DFT results

H-terminated Si(110) (one H per surface Si atom), etch step Cl2(g) → Cl (on the site's neighbour Si) + Cl (on the site's own Si), with the surface's Si-Si parted (the first reaction of Cl2 near the Si-Si back bond of (*Si)(*SiH)2SiH), A_cell = 1.25 nm² by HSE06-D3(BJ)//r2SCAN+rVV10 (remark: its k-points omit Γ, so the gap may be too wide) -> calculated thin-slab energy gap before the reaction step, taking surface states into account 2.51 eV, highest occupied level of the slab relative to the vacuum level before reaction -5.54 eV, E_LUMO − E_vac of the slab before reaction -3.03 eV, calculated HOMO–LUMO gap of the thin slab at the transition state, including surface states 1.69 eV, calculated Eg of the thin slab with adsorbed products, surface states included 2.48 eV
O_i near the a-Hf0.5Zr0.5O2/a-SiO2 interface, 1.2 Å from interface 1 in a-Hf0.5Zr0.5O2, bonded to 3 Zr for q = +1 and to 3 Zr for q = -2 by DFT-HSE06 (remark: one site in one model; includes a wider rearrangement of the stack; the defect moves or rebonds away from this site; not converged with the cell's size; this method missed its lab check; includes rebonding) -> offset ΔQ of the potential energy minima in the configuration coordinate diagram, 0/-2 11.1 amu^½ Å
wurtzite AlN (space group P63mc), Ga on Al's site next to Hf on Al's site, charge 0, spin 1/2, about C1 symmetry, nucleus: Al with 4 N at 1.87 to 1.89 Å, 3.27 Å from the atom with the most spin by DFT-HSE06 (remark: the isotropic part lacks core polarization) -> ²⁷Al principal hyperfine constant Aii (smallest in magnitude) 32.1 MHz, ²⁷Al principal hyperfine constant Aii (middle in magnitude) 32.2 MHz, ²⁷Al principal hyperfine constant Aii (largest in magnitude) 36.9 MHz
(10-10) α-quartz SiO2 bearing 7.6 vicinal OH groups per nm², etch step (*O)SiF3 + HF(g) + H2O(g) → *OH + H2O(g) + SiF4(g) (HF breaking the last Si-O back bond, with H2O as the proton's relay; once the site has reacted with 2 HF), A_cell = 1.31 nm² by RPBE//r2SCAN+rVV10 (remark: not checked against measurements) -> coadsorption energy E_coads of both reactant molecules (negative = bound) -0.55 eV, reaction energy from separated reactants to separated products -0.77 eV, rxn energy (sep. reactants → sep. products, best site found) -0.85 eV, energy of reaction from infinitely separated reactants to surface-bound products prior to desorption -0.36 eV, ΔE_des for removal of both gas-phase products -0.41 eV
iPrOH adsorbed on GaN(0001), with OH on three in four of the top Ga atoms and H2O on the rest, adsorbed without dissociation, 0.95/nm² by r2SCAN+rVV10 (remark: not checked against measurements; the slab has an unscreened polarization field; the surface is metastable, as it has a lower form) -> electronic adsorption energy ΔE_ads, exothermic negative -0.91 eV
Ni2Si (space group Pnma), P trapped at a vacancy of Si, P next to 9 Ni, including the vacancy's formation, P taken from PH3 with release of H2, removed Si referred to the pure element by r2SCAN+rVV10 on rescaled r2SCAN geometries (remark: not checked against measurements) -> solution energy E_sol excluding zero-point energy 0.24 eV, ΔE_sol (with r2SCAN ZPE correction) 0.05 eV
hydroxylated anatase TiO2(001), with 4.7 terminal OH per nm², surface Ti atom (bonded to 4 O, and to O of the adsorbate; 1.5 Å below the adsorbate-free surface's top heavy atom) beside the adsorbed product of the step OH* + MeOH → OMe* + H2O, coverage 0.78 per nm² by r2SCAN ΔSCF on r2SCAN+rVV10 geometries (remark: the real surface's full reconstruction is left out; the product may have lower forms; less sure for a transition metal in a compound) -> Ti 2p3/2 core-level shift with respect to the substrate line -0.31 eV, initial-state component of the Ti 2p3/2 binding energy shift with respect to the substrate line -0.59 eV, Ti 2p3/2 final-state shift vs. the substrate line 0.28 eV
InAlP2 (space group P-4m2), Sc on In's site by DFT-r2SCAN -> scandium Bader net charge at a total defect charge of 0 1.73 e
monolayer of GaS atop a polar Ga2Te3 monolayer isostructural with α-In2Se3, 2×2/√3×√3 stacking, 30° rotation, mismatch taken up by the polar layer, its dipole and fourfold-coordinated side facing GaS by r2SCAN+rVV10 (remark: not checked against measurements) -> interlayer E_bind 12.11 meV Å⁻², vertical separation between the closest atomic planes of neighboring layers 3.670 Å, electrostatic potential step ΔV (upper minus lower vacuum) 0.855 V, sheet density of electrons donated to GaS by the polar layer 0.23 ×10¹² cm⁻²
clean W(110) single-crystal surface, ordered monolayer of the carboxylic acid C12H22O2 (R-COOH → RCOO* + ½ H2, R = undec-10-enyl), 4.04 molecules per square nanometre, with 2 in the computational cell by rev-vdW-DF2 (remark: this kind of calculation missed its lab check; such tilts were far too large; a carboxylate has bent over, and binds through its carbon too) -> average cant angle of the tails, measured from the surface normal 44 degrees
α-Al2O3 (space group R-3c), Ca on Al's site next to a vacancy of Al, in its lowest form at each charge by DFT-HSE06 (remark: not checked against measurements) -> defect relaxation volume in charge state -2 at EF = E_VBM 16.8 Å³, relaxation volume in charge state -2 with the Fermi level at the conduction band minimum 0.4 Å³, biaxial strain coefficient of the formation energy ((001) plane, tensile strain positive) in charge state -2, Fermi energy at the valence-band maximum -461 meV/%, rate of change of the formation energy with uniaxial-stress tensile strain along [100], q = -2, Fermi energy at the valence band edge, lowest value over orientations -244 meV/%, max. dE_f/dε over orientations (uniaxial stress ∥ [100], tensile ε > 0, q = -2, EF = E_VBM) -85 meV/%
isolated Pt adatom on strained Cu(111) (in-plane εxx = εyy = −1.5%) by DFT-PBEsol (remark: the same calculation in r2SCAN+rVV10 missed its lab check on metal adatoms) -> E_ads (vs. isolated atom, negative = bound) -4.900 eV
*MoO2Cl2 → *MoO2Cl + *Cl on Mo(110) predosed with oxygen to 10.7 atoms nm⁻², slab cell with a surface area of 1.12 nm² by r2SCAN+rVV10//rev-vdW-DF2 (remark: the same calculation in rev-vdW-DF2 missed its lab check on clean surfaces' barriers; the layer has a lower arrangement that the search missed; the saddle has no imaginary mode on a rigid slab; the layer rearranges into a higher form than its reference, and a lower one may exist; DFT didn't follow the whole path) -> ETS relative to the gas-phase reactant -3.17 eV, transition-state energy relative to that on the clean surface, both referenced to the gas phase 1.87 eV
gaseous Co((CH3)3CNH)(tmeda)Cl, tmeda: tetramethylethylenediamine by ωB97M-V//ωB97X-D3(BJ) -> ground-state spin multiplicity 4
bare Ru(0001), band of the C-C stretch of CH3 bonded to C (2 modes per cell) at the reacting site after the step ZnEt2 → ZnEt* + Et*, 1.0 nm² cell by r2SCAN+rVV10 (remark: not checked against measurements; the product may have lower forms) -> infrared intensity per cell for polarization perpendicular to the surface 2.0 km/mol
β-ZrF4(100) bearing one additional ZrF4 unit, reaction Zr(tfac)3* + F* + Htfac(g) → Zr(tfac)4* + HF(g) (tfac = trifluoroacetylacetonate) at the added Zr atom (originally bonded to 6 F), 1.54 nm² slab cell by RPBE//r2SCAN+rVV10 (remark: not checked against measurements; a state may be metastable; crowded by its periodic images) -> reaction energy of the ligand uptake step 1.93 eV
Na on free-standing pristine graphene under +2% biaxial strain (tensile) by RPBE on r2SCAN+rVV10 geometries (remark: not checked against measurements) -> activation energy for penetration of the sheet from the site where it lands 12.72 eV
amorphous In-Ga-Zn-O (In:Ga:Zn = 5:1:6), Zn atom (bonded to 4 O; 3.27 Å from the defect) at an O vacancy with one H 2.6 Å away (charge -1; as H on metal; the missing O was bonded to 2 In and 2 Zn; the metals nearest to the vacant site are In at 1.6 Å, In at 1.9 Å, Zn at 2.6 Å, Zn at 2.7 Å and Zn at 2.9 Å) by LAK on r2SCAN geometries (remark: such values missed their lab check; a learned potential made the glass; it may ionize in a larger cell; metals trap two of the electrons, and in HSE06 such forms are almost never as stable as charge +1) -> ⁶⁷Zn quadrupole coupling constant (C_Q) 22.1 MHz
BN (space group F-43m), Zr on B's site, neutral, 1 unpaired electron by HSE06 (partly with r2SCAN force constants) + T-matrix and Boltzmann transport (remark: the same calculation in r2SCAN missed its lab check; leaves out scattering by the defect's spin or reorientation; from a small supercell, whose images affect the defect strongly; the force constants are rough) -> lattice thermal conductivity κL (300 K, 1e17 defects/cm³) 898 W/mK, κph (T = 300 K, n_def = 1 × 10¹⁸ cm⁻³) 854 W/mK, κL at 300 K with 1 × 10¹⁹ defects/cm³ 656 W/mK, lattice thermal conductivity (LTC) with 1 × 10^20 defects/cm^3 at T = 300 K 268 W/mK, lattice part of the thermal conductivity at 300 K with 1 × 10²¹ defects per cm³ 61.4 W/mK
InGaZnO4 (R3m) with Sc on 11.1% of the Zn sites (1.4×10²¹ cm⁻³), crystal with Ga and Zn in separate layers, periodic array of neutral dopants, at the undoped r2SCAN lattice, no spin-orbit coupling by DFT-r2SCAN (remark: not checked against measurements) -> M_rms·V_cell for dopant scattering of electrons (q = 0.73 Å⁻¹, states 1.51 eV from Ec) 16 eV Å³
hydroxylated m-HfO2(-111) with terminal and bridging OH coverages of 2.3 and 2.3 nm⁻², O atom (in C6H14O3V; bonded to V) of the adsorbed product of the step O-H* + VO(OiPr)3 → O-VO(OiPr)2* + iPrOH, surface coverage 0.76 nm⁻² by r2SCAN ΔSCF on r2SCAN+rVV10 geometries (remark: not checked against measurements; the product may have lower forms) -> core-level O 1s binding-energy shift (relative to O bonded to V in gaseous VO(OiPr)3) -0.82 eV, initial-state part of the O 1s shift (relative to O bonded to V in gaseous VO(OiPr)3) 0.35 eV, final-state (screening) part of the O 1s shift (relative to O bonded to V in gaseous VO(OiPr)3) -1.17 eV
initially bare TaN(100) in its cubic phase, after O-for-N substitution of 5.2 N per nm² at 2 O per N, removal of one surface atom as TaO2(g), 0.77 nm² slab cell by RPBE//r2SCAN+rVV10 (remark: not checked against measurements; a rebuilt layer, which a real surface needn't reach; an upper bound; r2SCAN+rVV10's magnetism here may be an artefact; the slab may be too thin; the starting surface has a lower form) -> lowest removal energy found among the sites, with any ligands supplied by the surface 7.34 eV
reaction Al(CH3)2Cl* + NiCl2* → Al(CH3)2Cl2* + NiCl* on the Al-terminated Ni2Al3(10-11) surface by RPBE//rev-vdW-DF2 (remark: a lower path, on which other bonds change too, may exist) -> reaction barrier referenced to the separately adsorbed reactants 1.05 eV
surface reaction Si2Cl6* → SiCl2SiCl3* + Cl* on the silicon-terminated (111) face of C54-phase TiSi2 at an initial C6H6 coverage of 1.7 per nm², slab cell with a surface area of 1.82 nm² by RPBE//rev-vdW-DF2 (remark: the clean surface's cell may differ in width; it binds differently on the clean surface) -> transition-state energy relative to that on the clean surface, both referenced to the gas phase 0.00 eV
beta-Si3N4 (space group P63/m), B on Si's site next to Ti on Si's site, charge 0, spin 1/2, about Cs symmetry, nucleus: Si with 4 N at 1.73 to 1.76 Å, 3.21 Å from the atom with the most spin, mean of 2 alike by DFT-HSE06 -> local spin population from Voronoi analysis 0.000 electrons, s contribution to the site's PAW-sphere spin magnetisation -0.001 electrons, local p-channel spin population (PAW-sphere projection) -0.001 electrons, d contribution to the site's PAW-sphere spin magnetisation 0.001 electrons
diamond-cubic germanium (space group No. 227), substitutional N atom neighboring a substitutional Si atom, at the measured lattice, charge 0, spin 1/2, about Cs symmetry, nucleus: Ge with 4 Ge at 2.45 Å, 4.0 Å from the atom with the most spin by DFT-HSE06 -> local spin population from Voronoi analysis 0.038 electrons, s contribution to the site's PAW-sphere spin magnetisation 0.005 electrons, local p-channel spin population (PAW-sphere projection) 0.017 electrons, d contribution to the site's PAW-sphere spin magnetisation 0.001 electrons
amorphous In-Ga oxide (In:Ga = 3:1), O atom (bonded to 1 In and 2 Ga at 1.82 to 2.29 Å), defect-free, quenched sample 5 by HSE06 on r2SCAN geometries (remark: such values missed their lab check; a learned potential made the glass) -> NQCC C_Q for ¹⁷O 4.52 MHz
4H-silicon carbide (space group No. 186), Rh-on-Si substitution, 4H polytype, charge -2, spin 3/2, on the hexagonal site of Si, about C3v symmetry, nucleus: C with 4 Si at 1.86 to 1.91 Å, 4.77 Å from the atom with the most spin, mean of 9 alike by PBEsol on HSE06 geometries -> carbon-13 contact hyperfine coupling 7.00 MHz, anisotropic ¹³C HFC A_aniso (A∥ = A_iso + 2A_aniso) 0.82 MHz, local spin population from Voronoi analysis 0.024 electrons
dimerized Si0.5Ge0.5(100)-(2×1) with all dimer atoms singly capped by chlorine, etch step (*Ge)GeCl3 + H(g) → *Ge• + GeHCl3(g) (H• breaking the last Ge-Ge back bond; once the site has reacted with 2 Cl2), at a site with one Ge that starts bonded to Cl at 2.17, Cl at 2.17, Cl at 2.19 and Ge at 2.57 Å, whose 2.57 Å bond breaks, 1.22 nm² cell by r2SCAN+rVV10 (remark: includes the strain of a crowded layer; one random arrangement of the alloy) -> ZPE(TS) − ZPE(adsorbed reactant) 0.02 eV, ZPE correction to ETS (referenced to the separated reactants) 0.05 eV, ΔZPE_ads (before reaction) 0.03 eV
a-SiO2 on a-InGaZnO4 (model 2), Si atom (bonded to 4 O at 1.62 to 1.65 Å; 2.8 Å from the defect's centre; 1.1 Å into the amorphous SiO2 from the interface) at an O vacancy with added H (charge +1; 1.0 Å into the amorphous InGaZnO4 from the interface) in a stack by HSE06 ΔSCF (remark: atoms' shifts narrowly missed their lab check; one small model of the interface; includes a wider rearrangement of the stack; the frozen core made Si's shifts 12% too large in test molecules) -> defect-induced shift in the Si 2p binding energy of the same atom 0.85 eV
Au2InLu2 (space group No. 127), (001) single crystal, in-plane transport perpendicular to [100], fully diffuse surface scattering (p = 0) by RPBE + a Boltzmann size-effect model (remark: not checked against measurements; its bulk resistivity comes from a calculation that missed its lab check; the phonons aren't converged; the lattice has imaginary phonons at 295 K in one or more functionals) -> 295 K resistivity of a 5 nm-thick film 69.1 μΩ-cm, 295 K resistivity of a 10 nm-thick film 62.1 μΩ-cm, 295 K resistivity of a 20 nm-thick film 58.5 μΩ-cm
amorphous La2Si2O7, reaction Si-O + HCl → Si-Cl + H-O of one molecule with one Si-O bond, at one 1.63 Å bond picked for a low product, with the attacked Si bonded to 4 O, and the leaving O to 1 Si and 3 La at angles of 86°, 89° and 155° to the bond by r2SCAN on r2SCAN+rVV10 geometries (remark: the same calculation in r2SCAN+rVV10 missed its lab check on reaction energies; a learned potential made the glass; other bonds change too; the search is unsure in glasses with a metal; the molecule falls apart with no barrier; includes a lasting rearrangement of the glass) -> energy of the product minus that of the free molecule plus the empty glass 0.29 eV